Calculated properties

formula; space group; case; theory; theoretical band-gap energy [eV]
rhombohedral CsTmS2; No. 166; +1% biaxial strain in the (0001) plane; LDA (VWN); 0.0